crystal & space group & theory & remark & E$_{form}$ [eV/atom] \\
\hline
ScPd$_{14}$Zn & #123 & DFT-LDA & doubtful: it includes the strain energy of another functional's geometry & -0.29 \\
Ni5Co2Cu4 & Cm & MACE-MPA-0 (machine-learned potential) & - & 0.06 \\
ZnSnAsSb & #24 & DFT-LDA & - & -0.01 \\
ordered Ag$_2$CdSiSe$_{0.5}$S$_{0.5}$Te$_3$ & P1 & PET-OMAD-S (machine-learned potential) & - & -0.16 \\